C2EuO6Sr in Pm | r²SCAN | density ρ: 4.51 g/cm^3 | signed distance to the hull of all other phases (positive above): 18 meV/atom | cohesive energy per atom: 6.04 eV/atom
γ-MnO(OH) in P21/c | r²SCAN | density ρ: 4.32 g/cm^3 | signed distance to the hull of all other phases (positive above): -25 meV/atom | cohesive energy per atom: 4.52 eV/atom [measured: density = 4.3 g/cm³ (manganite, specific gravity)]
Cs2NiGaO4 in I-4 | r²SCAN+U | density ρ: 5.37 g/cm^3 | signed distance to the hull of all other phases (positive above): 69 meV/atom
(NH2S2Cl)2(S2Cl2)(Cl2)2 in C2 | r²SCAN+D4 | density ρ: 1.86 g/cm^3
InPtSc2 in Fm-3m | r²SCAN | density ρ: 8.38 g/cm^3 | signed distance to the hull of all other phases (positive above): 124 meV/atom | cohesive energy per atom: 4.88 eV/atom | D(EF): 0.56 per eV per atom
Ba2CsO10Ta3 in P4/mmm | r²SCAN | density ρ: 7.38 g/cm^3 | signed distance to the hull of all other phases (positive above): -4 meV/atom | cohesive energy per atom: 6.74 eV/atom
O3Rb2Sn2 in R-3m | r²SCAN+rVV10 | density ρ: 4.78 g/cm^3 | signed distance to the hull of all other phases (positive above): -58 meV/atom | cohesive energy per atom: 4.07 eV/atom
AsNa in P212121 | r²SCAN+rVV10 | density ρ: 3.44 g/cm^3 | signed distance to the hull of all other phases (positive above): 6 meV/atom | cohesive energy per atom: 2.60 eV/atom
AlCoH6 in R-3 | r²SCAN | density ρ: 2.79 g/cm^3 | signed distance to the hull of all other phases (positive above): 201 meV/atom | cohesive energy per atom: 2.72 eV/atom
K2P2Pd in Cmcm | r²SCAN+rVV10 | density ρ: 3.10 g/cm^3 | cohesive energy per atom: 3.09 eV/atom | D(EF): 0.378 per eV per atom [measured: density = 3.142 g/cm³ (K2PdAs2 type, X-ray)]
GaPtRh2 in I4/mcm | r²SCAN | density ρ: 13.74 g/cm^3 | signed distance to the hull of all other phases (positive above): 24 meV/atom | cohesive energy per atom: 5.24 eV/atom | D(EF): 0.84 per eV per atom
Al6Lu3Pt5 in R-3m | r²SCAN | density ρ: 10.47 g/cm^3 | signed distance to the hull of all other phases (positive above): 129 meV/atom | cohesive energy per atom: 5.56 eV/atom | D(EF): 0.47 per eV per atom
Co5Y4 in C2/m | PBE | density ρ: 6.35 g/cm^3 | signed distance to the hull of all other phases (positive above): -2 meV/atom | cohesive energy per atom: 4.85 eV/atom | D(EF): 0.80 per eV per atom
Cd2Te3Tl2 in Pnma | r²SCAN | density ρ: 6.86 g/cm^3 | signed distance to the hull of all other phases (positive above): 11 meV/atom | cohesive energy per atom: 2.34 eV/atom
Ru2BeSi in Fm-3m | PBE | density ρ: 8.48 g/cm^3 | signed distance to the hull of all other phases (positive above): -95 meV/atom | cohesive energy per atom: 5.98 eV/atom | D(EF): 0.67 per eV per atom
As3NS3 in R3m | r²SCAN+D4 | density ρ: 3.41 g/cm^3 | signed distance to the hull of all other phases (positive above): 260 meV/atom